{"compound": "SiO2/Si(001) structure after nitridation", "system": "added F atom (bonded to 1 Si at 1.62 Å; 1.0 Å into the Si from the interface) at a regular Si-Si bond with added F (charge -1; 1.2 Å into the Si from the interface) in a stack", "method": "PBEsol ΔSCF on HSE06 geometries", "remark": "atoms' shifts narrowly missed their lab check; one small model of the interface; atoms move off their sites", "depth of the F 1s core level below the Si valence band maximum, calibrated using one measured XPS peak [eV]": 685.02}
{"compound": "Si(100)-(2×1) with every dimer capped by one OH and one H, the OH groups aligned on one side of the row", "system": "F atom (bonded to Si of the surface; one of 2 alike) of reacted F2 (split into 2 × F (on Si)), adsorbate coverage of 0.85 per nm²", "method": "r2SCAN ΔSCF on r2SCAN+rVV10 geometries", "remark": "other products may be lower", "F 1s XPS peak position on a binding-energy scale zeroed at the adsorbate-free surface's vacuum level and calibrated with one measured line [eV]": 690.06}
{"compound": "clean RuAl(110)", "system": "F atom (bonded to 2 Al and Ru of the surface) of reacted WF6 (split into F4W (on Al and Ru) and 2 × F (on Al and Ru)), adsorbate coverage of 1.00 per nm²", "method": "RPBE ΔSCF on r2SCAN+rVV10 geometries", "remark": "its lab check passed, but had no case like this; other products may be lower", "EB(F 1s) (EF = 0, calibrated to one experimental line) [eV]": 684.61}
{"compound": "am-HfO2 with a surface OH concentration of 6.7 per nm²", "system": "F atom (bonded to C, and to Hf of the surface) of intact adsorbed hexafluoroacetylacetone (enol), adsorbate coverage of 0.84 per nm²", "method": "PBEsol ΔSCF on r2SCAN+rVV10 geometries", "remark": "its lab check passed, but had no case like this; one small patch, and a learned potential made the glass; at best metastable, as a reacted form is lower; a bond of the surface opens", "F 1s XPS peak position on a binding-energy scale zeroed at the adsorbate-free surface's vacuum level and calibrated with one measured line [eV]": 693.07}
{"compound": "bare C54-TiSi2(001)", "system": "F atom (bonded to W, and to Ti of the surface; F-W 2.15 Å, F-surface Ti 1.94 Å) of intact adsorbed WF6, coverage 0.64 per nm²", "method": "PBEsol ΔSCF on r2SCAN+rVV10 geometries", "remark": "its lab check passed, but had no case like this; the thin slab distorts; the surface is metastable, as it has a lower form; at best metastable, as a reacted form is lower", "EB(F 1s) (EF = 0, calibrated to one experimental line) [eV]": 684.65}
{"compound": "β-Si3N4(0001) termination carrying 6.0 NH2 + 6.0 NH per nm²", "system": "F atom (bonded to Cl; accepting an H bond from N; one of 3 alike) of intact adsorbed ClF3, adsorbate coverage of 0.67 per nm²", "method": "HSE06 ΔSCF on r2SCAN+rVV10 geometries", "remark": "its lab check passed, but had no case like this; at best metastable, as a reacted form is lower; less sure, as electrons probably drifted into a level that the hole pulls down", "F 1s XPS peak position on a binding-energy scale zeroed at the adsorbate-free surface's vacuum level and calibrated with one measured line [eV]": 687.90}
{"compound": "(0001)-oriented crystalline SiO2 (α-quartz) with 9.7 geminal surface hydroxyls per nm²", "system": "F atom (bonded to B; one of 3 alike) of intact adsorbed BF3, adsorbate coverage of 0.70 per nm²", "method": "HSE06 ΔSCF on r2SCAN+rVV10 geometries", "remark": "its lab check passed, but had no case like this", "F 1s XPS peak position on a binding-energy scale zeroed at the adsorbate-free surface's vacuum level and calibrated with one measured line [eV]": 691.88}
{"compound": "clean W(110)", "system": "F atom (bonded to C, and to W of the surface) of intact adsorbed hexafluoroacetylacetone (enol), adsorbate coverage of 0.88 per nm²", "method": "RPBE ΔSCF on r2SCAN+rVV10 geometries", "remark": "its lab check passed, but had no case like this", "EB(F 1s) (EF = 0, calibrated to one experimental line) [eV]": 687.20}
{"compound": "bare AlN(10-10)", "system": "F atom (in F4W; bonded to W, and to Al of the surface; one of 2 alike) of reacted WF6 (split into F4W (on Al and N) and 2 × F (on Al)), coverage 1.08 per nm²", "method": "PBEsol ΔSCF on r2SCAN+rVV10 geometries", "remark": "its lab check passed, but had no case like this; other products may be lower", "F 1s XPS peak position on a binding-energy scale zeroed at the adsorbate-free surface's vacuum level and calibrated with one measured line [eV]": 690.62}
{"compound": "Mo(110), with half a layer of O in threefold hollows (2×1)", "system": "F atom (bonded to Si; F-Si 1.57 Å; one of 2 alike) of intact adsorbed SiF4, coverage 0.89 per nm²", "method": "PBEsol ΔSCF on r2SCAN+rVV10 geometries", "remark": "its lab check passed, but had no case like this; partly dissociated, with a bond stretched by over 18%; at best metastable, as a reacted form is lower", "EB(F 1s) (EF = 0, calibrated to one experimental line) [eV]": 686.11}
{"compound": "amorphous Al2O3 with 7.2 OH per nm²", "system": "F atom (bonded to C) of intact adsorbed CH2F2, coverage 0.90 per nm²", "method": "r2SCAN ΔSCF on r2SCAN+rVV10 geometries", "remark": "its lab check passed, but had no case like this; one small patch, and a learned potential made the glass; the surface is metastable, as it has a lower form", "F 1s XPS peak position on a binding-energy scale zeroed at the adsorbate-free surface's vacuum level and calibrated with one measured line [eV]": 693.62}
{"compound": "orthorhombic Hf0.5Zr0.5O2 capacitor with W(001) electrodes and 6.0 excess oxygen atoms per nm²", "system": "added F atom (bonded to 2 Hf at 2.23 to 2.45 Å and 1 W at 2.31 Å; 1.9 Å into the orthorhombic Hf0.5Zr0.5O2 from the electrode's outer plane that the polarization points away from) at F on O's site (1.9 Å into the orthorhombic Hf0.5Zr0.5O2 from the electrode's outer plane that the polarization points away from) in a stack", "method": "LAK ΔSCF on r2SCAN geometries", "remark": "atoms' shifts narrowly missed their lab check; one small model of the interface; the stack has a lower, rebuilt form; the oxide's binding energies are probably too high", "EB(F 1s) relative to EF, calibrated to one measured peak [eV]": 685.23}
{"compound": "clean TiN(100)", "system": "F atom (bonded to C) of intact adsorbed CF3COOH, adsorbate coverage of 0.86 per nm²", "method": "r2SCAN ΔSCF on r2SCAN+rVV10 geometries", "remark": "its lab check passed, but had no case like this; at best metastable, as a reacted form is lower; the hole is probably overscreened in this small cell", "EB(F 1s) (EF = 0, calibrated to one experimental line) [eV]": 689.65}
{"compound": "Ru(0001), with a quarter layer of O in hcp hollows (2×2)", "system": "F atom (bonded to C; one of 3 alike) of intact adsorbed CF3COOH, coverage 0.99 per nm²", "method": "RPBE ΔSCF on r2SCAN+rVV10 geometries", "remark": "its lab check passed, but had no case like this; a charge-transfer final state, so the main line may lie higher", "EB(F 1s) (EF = 0, calibrated to one experimental line) [eV]": 687.96}
{"compound": "bare amorphous InGaZnO4", "system": "F atom (in ClF2; bonded to Cl, and to In of the surface) of reacted ClF3 (split into ClF2 (on In and O) and F (on Zn)), coverage 0.86 per nm²", "method": "PBEsol ΔSCF on r2SCAN+rVV10 geometries", "remark": "its lab check passed, but had no case like this; one small patch, and a learned potential made the glass; other products may be lower; less sure, as electrons probably drifted into a level that the hole pulls down", "F 1s XPS peak position on a binding-energy scale zeroed at the adsorbate-free surface's vacuum level and calibrated with one measured line [eV]": 690.87}
{"compound": "clean NiAl(110)", "system": "F atom (bonded to Ta; one of 3 alike) of intact adsorbed TaF5, adsorbate coverage of 1.08 per nm²", "method": "PBEsol ΔSCF on r2SCAN+rVV10 geometries", "remark": "its lab check passed, but had no case like this", "EB(F 1s) (EF = 0, calibrated to one experimental line) [eV]": 684.94}